DFT results

Q: What does r2SCAN give for Hf6Al2PN (C2/m)?
A: The ΔHf is -0.87 eV atom⁻¹.

Q: What does CHGNet 0.3.0+D3(BJ) (machine-learned potential) give for Sr3Al3Si2VO14 (P321)?
A: The incompressibility is 98 GPa.

Q: What does vdW-DF-C09 give for Pt2RhCo4Ni (P4/mmm)?
A: The total magnetic moment per atom is 1.13 μB/atom.

Task: estimate the HSE06 result for NiZnAs (P4/nmm) (remark: doubtful: it includes the strain energy of another functional's geometry).
Answer: relative total energy (F-43m phase taken as zero) -11.62 meV/atom

Q: What does rVV10 give for Ga2SeTe2 (R-3m)?
A: The single-crystal elastic constant C33 is 50.45 GPa, the single-crystal elastic constant C44 is 5.49 GPa and the Poisson's ratio (Voigt–Reuss–Hill average) is 0.389.

Task: estimate the WC result for CoPt2Pd5 (I4/mmm) (ferromagnetic).
Answer: total magnetic moment per atom 0.52 μB/atom

Q: What does r2SCAN give for In5Ga2AlN8 (P3m1)?
A: The calculated band gap is 0.52 eV.

Task: estimate the rev-vdW-DF2 result for TiMnTe4 (C2/m).
Answer: average volume per atom 26.0 Å^3/atom

Task: estimate the MN12-SX result for K2SrPbSi2O7 (P3) (on the lattice of K2SrPbGe2O7).
Answer: calculated band gap 4.27 eV

Task: estimate the MGGAC result for Ta6IrRh (Pm-3) (keeping the Mo6IrRh lattice).
Answer: near-Fermi-level density of states (DOS, window half-width ≈ 0.2 eV) 0.400 states/eV per atom

Task: estimate the r2SCAN result for MgGa2SnN4 (Pmm2).
Answer: hole eff. mass (directional harmonic avg.) 0.333 mₑ

Q: What does PBEsol give for Sc5Ga3N8 (Cmmm)?
A: The average volume per atom is 10.6 Å^3/atom.

Q: What does optPBE-vdW give for BaTiRuO6 (P-31c)?
A: The near-Fermi-level density of states (DOS, window half-width ≈ 0.4 eV) is 0.389 states/eV per atom, the spin polarization around the Fermi energy is 70.56 % and the highest spin magnetic moment among all atomic sites is 1.295 μB.

Q: What does rev-vdW-DF2 give for Sn2PSe2 (R-3m) (-1.6% uniaxial strain along [11-20])?
A: The near-Fermi-level density of states (DOS, window half-width ≈ 0.2 eV) is 0.266 states/eV per atom, the strain energy per atom is 1.780 meV/atom and the σ (uniaxial, tension positive) is -1.517 GPa.

Task: estimate the r2SCAN result for Ga2Al5As7 (R3m).
Answer: hole eff. mass (directional harmonic avg.) 0.249 mₑ

Task: estimate the v2-sregTM result for Cr2Cu4Al5In3 (C2).
Answer: total magnetic moment per atom 0.45 μB/atom